With rev-vdW-DF2, we obtain for the band of the bend of OH bonded to Si (mixed with the Si-O stretch of OH bonded to Si; the lower in wavenumber of 2 such; one mode per cell) at the reacting site before the step O-HfCl3* + NH3 → O-HfCl2(NH2)* + HCl (earlier: HfCl4 binds at O-H and loses Cl as HCl) on Q³ α-cristobalite SiO₂(101) surface (4.9 SiOH nm⁻²) (computational cell 1.6 nm² in area) (remark: such values missed their lab check in r2SCAN+rVV10) a harmonic vibrational wavenumber ν̃ of 858 cm-1.